According to HSE06 on r²SCAN geometries, an O atom (bonded to 2 In and 2 Ga; 2.95 Å from the defect) at an O vacancy holding one H (charge +1; as H on metal; the missing O was bonded to 3 In; nearest metals In at 1.9 Å, In at 2.1 Å, In at 2.1 Å, Zn at 3.2 Å and Zn at 3.4 Å) in low-density amorphous structure of InGaZnO4 at 4.75 grams per cubic centimetre (remark: such values missed their lab check; a learned potential made the glass) has a ¹⁷O C_Q of 1.97 MHz.